Simulation summary

QSGW gives monoclinic Cd2Ge2As3P [C2, No. 5] a smallest direct gap from quasiparticle self-consistent GW of 0.88 eV. QSGW gives Mg6GeO8 [Fm-3m] a smallest direct gap from quasiparticle self-consistent GW of 9.07 eV. QSGW gives orthorhombic Zr2Ca3O7 [Cmcm, No. 63] a smallest direct gap from quasiparticle self-consistent GW of 7.10 eV.